Computed values

Q: What does r2SCAN meta-GGA give for the point defect $\mathrm{Cl_{i}}$ in HfB$_2$ (hafnium diboride) [P6/mmm] (other low-energy Cl position, 1 B + 3 Hf coordination, distance to nearest ideal B site 1.28 Å)?
A: The shortest Cl-B interatomic distance is 1.70 angstrom and the shortest Cl-Hf interatomic distance is 2.20 angstrom.